First-principles data

| Crystal | Space group | Theory | Remark | Result |
|---|---|---|---|---|
| Ba₄AlNbO₈ | #14 | r2SCAN | - | average volume per atom 16.5 Å3/atom |
| Sr₃Zn₄Al₄ | #217 | r2SCAN | - | volume-normalized absorption cross section of a small nanosphere in water (400–700 nm) 16 μm²/μm³; volume-normalized absorption cross section of a small nanosphere in water (700–1350 nm) 5.3 μm²/μm³ |
| La₃Ni₈Al | #160 | r2SCAN | elastically unstable | ρ 8.27 g/cm^3 |
| Y₂AuZn₅ | #63 | r2SCAN | - | ħω_p (intraband, unscreened) 3.82 eV; smallest principal value of unscreened ħω_p 2.60 eV; lowest plasmon energy 12.60 eV; plasmonic FOM (−Re ε/Im ε) at 633 nm 0.96; solar absorptivity of the opaque material 32 %; visible light transmittance of a 10 nm film 35 % |
| Y4SiTe3 | Cmmm | r²SCAN+rVV10 | - | formation enthalpy -1.49 eV atom⁻¹ |
| LaOs₂Al₂B | #123 | r2SCAN | - | DOS(EF) 0.31 per eV per atom |
| SrRhF5 | C2/c | r2SCAN | - | average QTAIM atomic volume of Sr 16.8 Å^3; average QTAIM atomic volume of Rh 12.3 Å^3; average QTAIM atomic volume of F 16.3 Å^3 |
| Ca₃Pd₂Zn₃ | #63 | r2SCAN | - | ε2^inter(3 eV) 5.2; ε2^inter(5 eV) 3.5 |
| ScCuSn₂ | #63 | r2SCAN | - | DOS(EF) 0.37 per eV per atom |
| Ti₅TaOs₄ | #123 | r2SCAN | - | resistivity–mean free path product along the worst axis 31.2 ×10⁻¹⁶ Ω m² |
| inverse perovskite Ba₃GeO | #62 | r²SCAN+rVV10 | - | G-modulus 23.1 GPa; Young's modulus 58.6 GPa; Poisson's ratio ν 0.27; ρ 5.45 g/cm^3; bulk modulus of elasticity 42.3 GPa; elastic anisotropy index Aᵁ 0.04 |
| Li₃Pt₂In₃ | #160 | r2SCAN | - | average partial charge on lithium by Bader partitioning 0.86 e; average partial charge on platinum by Bader partitioning -1.66 e; average partial charge on indium by Bader partitioning 0.25 e |